Simulation summary

r²SCAN+rVV10 run on VS2 (R-3m, rhombohedral) finished: solar absorptivity of the opaque material = 57 %, daylight transmittance of a 10 nm film = 37 %, hyperbolic bandwidth = 0.00 eV, mean ε2 over 800–2500 nm (interband only, no Drude term) = 22
hybrid DFT (HSE06) run on ordered Cs0.5Rb0.5VO3 (C2/c, monoclinic) finished: calculated band gap = 4.5 eV
r²SCAN+rVV10 run on C20H24Cd2Cl4N2O4 (P-1, triclinic) finished: average atomic basin volume of nitrogen from Bader analysis = 10.5 Å3, average atomic basin volume of hydrogen from Bader analysis = 5.9 Å3, average atomic basin volume of cadmium from Bader analysis = 15.1 Å3, average atomic basin volume of carbon from Bader analysis = 10.0 Å3, average atomic basin volume of oxygen from Bader analysis = 16.1 Å3, average atomic basin volume of chlorine from Bader analysis = 31.4 Å3
DFT (r2SCAN) run on LaRuGe (P4/nmm, tetragonal) finished: unscreened free-electron (Drude) plasma energy = 3.20 eV, smallest principal Drude plasma energy ħω_p = 3.02 eV, position of the lowest plasmon resonance = 11.38 eV, solar absorptivity of the opaque material = 51 %, daylight transmittance of a 10 nm film = 27 %, hyperbolic bandwidth = 0.00 eV
r²SCAN+rVV10 run on CuHTe (P-1, triclinic) finished: ΔE_f = 0.0 eV atom⁻¹
DFT (r2SCAN) run on Hf5Ge3B (P6_3/mcm, hexagonal) finished: interband ε_2 at 3 eV = 16, interband ε_2 at 5 eV = 11
r²SCAN+rVV10 run on TiNb2Se4S2 (R3m, rhombohedral) finished: barycentre of the filled part of the S 3p band referenced to the Fermi energy = -3.08 eV
r²SCAN+U+rVV10 run on AlCrCl6 (C2, monoclinic) finished: VBM offset between the two spin channels = 0.33 eV, spin splitting between the conduction band edges = 1.09 eV
hybrid DFT (HSE06) run on C3H4CdIN3S (P21/c) finished: calculated band gap = 4.7 eV
hybrid DFT (HSE06) run on ordered AgIn0.5Al0.5Se2 (I-4, tetragonal) finished: calculated direct gap E_g^dir = 1.61 eV, calculated band gap including spin-orbit coupling = 1.57 eV
r²SCAN+rVV10 run on GdInI (P-3m1, trigonal) finished: average atomic basin volume of gadolinium from Bader analysis = 20.3 Å3, average atomic basin volume of indium from Bader analysis = 30.0 Å3, average atomic basin volume of iodine from Bader analysis = 49.4 Å3
DFT (r2SCAN) run on PaOS (P4/nmm, tetragonal) finished: m_e* = 5.30 m0